Computed values

Task: estimate the HSE06 + spin-orbit coupling result for holes in AgCuIn2S4 [I-4].
Answer: S (900 K, doping 1e+18 cm⁻³) 749 μV K⁻¹, S (900 K, doping 1e+19 cm⁻³) 555 μV K⁻¹, S (900 K, doping 1e+20 cm⁻³) 358 μV K⁻¹ and S (900 K, doping 1e+21 cm⁻³) 170 μV K⁻¹

Q: What does r2SCAN + spin-orbit coupling give for holes in MgHgTe2 [I-42d]?
A: The S (900 K, doping 1e+18 cm⁻³) is 640 μV K⁻¹, the S (900 K, doping 1e+19 cm⁻³) is 452 μV K⁻¹, the S (900 K, doping 1e+20 cm⁻³) is 260 μV K⁻¹ and the S (900 K, doping 1e+21 cm⁻³) is 105 μV K⁻¹.

Task: estimate the HSE06 + spin-orbit coupling result for holes in SrInAlTe4 [P4/nbm].
Answer: S (900 K, doping 1e+18 cm⁻³) 678 μV K⁻¹, S (900 K, doping 1e+19 cm⁻³) 483 μV K⁻¹, S (900 K, doping 1e+20 cm⁻³) 287 μV K⁻¹ and S (900 K, doping 1e+21 cm⁻³) 107 μV K⁻¹

Q: What does r2SCAN + spin-orbit coupling give for p-type carriers in BiCa2F [P2_1/c] (remark: The undoped crystal's own electrons and holes change the coefficient by 10 μV/K or more up to 10¹⁸ per cm³ at 900 K, and the second set's often at heavier doping and lower temperature too. Those values hang on the gap, and on giving electrons and holes the same relaxation time. r2SCAN usually makes a gap too narrow)?
A: The S (900 K, doping 1e+18 cm⁻³) is 574 μV K⁻¹, the S (900 K, doping 1e+19 cm⁻³) is 393 μV K⁻¹, the S (900 K, doping 1e+20 cm⁻³) is 207 μV K⁻¹ and the S (900 K, doping 1e+21 cm⁻³) is 85 μV K⁻¹.

Q: What does HSE06 + spin-orbit coupling give for electron carriers in Cd4MgTe5 [R3m]?
A: The S (900 K, doping 1e+18 cm⁻³) is -368 μV K⁻¹, the S (900 K, doping 1e+19 cm⁻³) is -183 μV K⁻¹ and the S (900 K, doping 1e+20 cm⁻³) is -56 μV K⁻¹.

Task: estimate the HSE06 + spin-orbit coupling result for electron carriers in Ge3Si13 [P1].
Answer: S (900 K, doping 1e+18 cm⁻³) -620 μV K⁻¹, S (900 K, doping 1e+19 cm⁻³) -452 μV K⁻¹, S (900 K, doping 1e+20 cm⁻³) -260 μV K⁻¹ and S (900 K, doping 1e+21 cm⁻³) -100 μV K⁻¹

Task: estimate the r2SCAN + spin-orbit coupling result for p-type carriers in magnesium sulphide [R3m].
Answer: S (900 K, doping 1e+18 cm⁻³) 816 μV K⁻¹, S (900 K, doping 1e+19 cm⁻³) 618 μV K⁻¹, S (900 K, doping 1e+20 cm⁻³) 421 μV K⁻¹ and S (900 K, doping 1e+21 cm⁻³) 236 μV K⁻¹

Task: estimate the r2SCAN + spin-orbit coupling result for electrons in Cu2GeO3 [Imm2] (remark: The undoped crystal's own electrons and holes change the coefficient by 10 μV/K or more up to 10¹⁹ per cm³ at 300 K, up to 10²⁰ at 600 K and up to 10²⁰ at 900 K, and the second set's often at heavier doping and lower temperature too. Those values hang on the gap, and on giving electrons and holes the same relaxation time. r2SCAN can close a real gap. HSE06 gives these bands a gap of 1.30 eV).
Answer: S (900 K, doping 1e+18 cm⁻³) -92 μV K⁻¹, S (900 K, doping 1e+19 cm⁻³) -93 μV K⁻¹ and S (900 K, doping 1e+20 cm⁻³) -97 μV K⁻¹